Task: estimate the r2SCAN result for Li3CeY2Se6 (lithium cerium yttrium selenide) (C2/m, monoclinic).
Answer: other spins edge below the valence band top 1.28 eV and other spins edge above the conduction band bottom 0.07 eV

Q: What does r2SCAN give for AgSiF6 (P-1, triclinic)?
A: The other spins edge below the valence band top is 0.32 eV and the other spins edge above the conduction band bottom is 4.85 eV.

Task: estimate the r2SCAN+U result for Mn3FeNb8O24 (manganese iron niobium oxide) (P2, monoclinic).
Answer: other spins edge below the valence band top 0.65 eV and other spins edge above the conduction band bottom 0.04 eV

Task: estimate the r2SCAN+U result for V5W3O20 (P-1).
Answer: other spins edge below the valence band top 1.28 eV and other spins edge above the conduction band bottom 0.03 eV

Task: estimate the r2SCAN+U result for InNpCl5 (indium neptunium chloride) (C2/c, monoclinic).
Answer: other spins edge below the valence band top 0.11 eV and other spins edge above the conduction band bottom 0.84 eV

Task: estimate the r2SCAN+U result for Cs4NaPu3O12 (cesium sodium plutonium oxide) (I4/m, tetragonal).
Answer: other spins edge below the valence band top 0.25 eV and other spins edge above the conduction band bottom 0.42 eV

Q: What does r2SCAN+U give for AlTi2O5 (aluminum titanium oxide) (Cmcm, orthorhombic)?
A: The other spins edge below the valence band top is 3.49 eV and the other spins edge above the conduction band bottom is 0.34 eV.

Task: estimate the r2SCAN+U result for Tl2VF6 (thallium vanadium fluoride) (C2/m, monoclinic).
Answer: other spins edge below the valence band top 1.41 eV and other spins edge above the conduction band bottom 0.78 eV